{"compound": "MnHfO4(AsO4)", "space_group": "P21/m", "system": "(001) surface", "method": "r²SCAN+rVV10", "semilocal IP [eV]": 8.54, "semilocal EA [eV]": 6.64}
{"compound": "Li₂Mo₂O₇ (001) surface", "space_group": "P1̄, #2", "method": "r²SCAN+rVV10", "semilocal IP [eV]": 8.29, "semilocal EA [eV]": 5.27}
{"compound": "FrLi₃Al₈Sb₄Te₈ (001) surface", "space_group": "I4̄m2, #119", "method": "r²SCAN+rVV10", "semilocal IP [eV]": 1.74, "semilocal EA [eV]": 0.30}
{"compound": "InNb₃O₈ (010) surface", "space_group": "Cmcm, #63", "system": "against: water", "method": "r2SCAN", "remark": "the crystal distorts in a learned potential", "semilocal IP [eV]": 5.87, "semilocal EA [eV]": 4.06}
{"compound": "Ca3WO6", "space_group": "R3", "system": "(11-20) surface, against: GaN", "method": "r2SCAN", "remark": "about 0.4 eV less on a face of like energy", "semilocal IP [eV]": 6.66, "semilocal EA [eV]": 2.74}
{"compound": "BaPb₂O₃ (0001) surface", "space_group": "P3̄, #147", "system": "against: GaAs", "method": "r²SCAN+rVV10", "semilocal IP [eV]": 4.54, "semilocal EA [eV]": 2.13}
{"compound": "K₂CuP (100) surface", "space_group": "Cmcm, #63", "method": "r²SCAN+rVV10", "semilocal IP [eV]": 1.56, "semilocal EA [eV]": 0.27}
{"compound": "Rb₂LuScO₄ (311̄) surface", "space_group": "C2/m, #12", "method": "r²SCAN+rVV10", "remark": "about 2.5 eV less on a face of like energy", "semilocal IP [eV]": 3.72, "semilocal EA [eV]": 0.06}
{"compound": "HoAlTeO₆ (21̄1̄2) surface", "space_group": "P312, #149", "method": "r²SCAN+rVV10", "remark": "4f levels left out", "semilocal IP [eV]": 8.16, "semilocal EA [eV]": 3.86}
{"compound": "Zn₄Re₂Te₃O₂₀ (0001) surface", "space_group": "P3̄, #147", "method": "r²SCAN+rVV10", "semilocal IP [eV]": 9.35, "semilocal EA [eV]": 8.42}
{"compound": "Cs₃Pb₄CuF₁₂ (001) surface", "space_group": "I4̄2m, #121", "method": "r2SCAN", "remark": "a learned potential puts a cut that couldn't be used 0.08 J/m² lower; the crystal distorts in a learned potential", "semilocal IP [eV]": 3.42, "semilocal EA [eV]": 2.38}
{"compound": "ordered In₀.₅GaAl₀.₅O₃ (112) surface", "space_group": "Pna2₁, #33", "method": "r²SCAN+rVV10", "semilocal IP [eV]": 7.58, "semilocal EA [eV]": 4.45}
{"compound": "BaSrAsF (102) surface", "space_group": "P2₁/c, #14", "method": "r²SCAN+rVV10", "remark": "about 0.5 eV less on a face of like energy", "semilocal IP [eV]": 3.14, "semilocal EA [eV]": 1.21}
{"compound": "SnMoO₄F₂ (001) surface", "space_group": "P1̄, #2", "method": "r²SCAN+rVV10", "semilocal IP [eV]": 9.93, "semilocal EA [eV]": 6.15}
{"compound": "LiMgGeS₃ (0001) surface", "space_group": "P3̄1m, #162", "system": "against: water", "method": "r²SCAN+rVV10", "semilocal IP [eV]": 4.41, "semilocal EA [eV]": 1.79}
{"compound": "Ra₂Ba₂O(O₂)₃ (001) surface", "space_group": "P4/mmm, #123", "method": "r2SCAN", "remark": "from the mean of two faces 1.4 eV apart; the crystal distorts in a learned potential", "semilocal IP [eV]": 2.67, "semilocal EA [eV]": 0.78}
{"compound": "Zn3WO6", "space_group": "P-421m", "system": "(102) surface", "method": "r²SCAN+rVV10", "semilocal IP [eV]": 7.24, "semilocal EA [eV]": 4.93}
{"compound": "BaSr₂Si₃N₆ (100) surface", "space_group": "P2₁/c, #14", "method": "r²SCAN+rVV10", "semilocal IP [eV]": 1.37, "semilocal EA [eV]": -1.91}
{"compound": "Ba₆WH₆O₆ (0001) surface", "space_group": "R3̄, #148", "system": "against: Si", "method": "r²SCAN+rVV10", "semilocal IP [eV]": 4.84, "semilocal EA [eV]": 2.47}
{"compound": "Sr₂AlHF₆ (010) surface", "space_group": "Pnma, #62", "method": "r²SCAN+rVV10", "semilocal IP [eV]": 5.99, "semilocal EA [eV]": 0.78}
{"compound": "ZnNiIn₄Al₄F₃₀ (112̄) surface", "space_group": "P1̄, #2", "method": "r²SCAN+rVV10", "remark": "about 0.9 eV more on a face of like energy", "semilocal IP [eV]": 9.17, "semilocal EA [eV]": 8.03}
{"compound": "Na₄MoO₄Te (101) surface", "space_group": "P4̄2m, #111", "system": "against: GaAs", "method": "r²SCAN+rVV10", "semilocal IP [eV]": 4.46, "semilocal EA [eV]": 1.96}
{"compound": "Ca₂Y₂HfSi₃O₁₃ (010) surface", "space_group": "P2₁/m, #11", "method": "r2SCAN", "semilocal IP [eV]": 6.33, "semilocal EA [eV]": 0.66}
{"compound": "Cd₇P₂O₄S₆F₄ (001) surface", "space_group": "P4̄, #81", "method": "r²SCAN+rVV10", "semilocal IP [eV]": 7.59, "semilocal EA [eV]": 5.80}